First-principles data

Calculations on intermetallic Zr₄Ti₂WBi (Amm2) with MACE-MPA-0 (machine-learned potential) yield a bulk elastic modulus of 106 GPa. Calculations on intermetallic NiAg₈ (I4/mmm) (shear strain of +4.5% between the [001] and [100] directions) with EAM (force field) yield a strain energy per atom of 5.551 meV per atom and a shearing stress of 2.379 GPa. Calculations on Mg3TeSe2 (Immm) (-1% biaxial strain in the (010) plane) with PET-OMat-S (machine-learned potential) yield a strain energy per atom of 1.828 meV per atom and a ⟨σ∥⟩ (tension positive) of -1.288 GPa. With PET-OMat-S (machine-learned potential), we obtain for UCu2Ge2 (P4/nmm) a bulk elastic modulus of 105 GPa. Calculations on intermetallic Mn₃Co₄ (I4/mmm) with r2SCAN yield a ΔEf of -0.15 eV per atom. With r2SCAN, we obtain for titanium vanadium oxide (TiVO₄) (I4₁md) (uniaxial strain ε = -1% along [100]) a largest on-site spin moment of 1.040 μB and a uniaxial stress σ (positive in tension) of -2.397 GPa. Calculations on CdAg₂SiS₂Se₂ (C2) (-1.6% biaxial strain parallel to (001)) with PBEsol yield a CBM effective mass of 0.13 m_e. Calculations on silver titanium tin sulfide (AgTiSnS₄) (Imma) (uniaxial strain ε = +2% along [001]) with PET-OMAD-S (machine-learned potential) yield a mean atomic volume of 20.7 A^3/atom.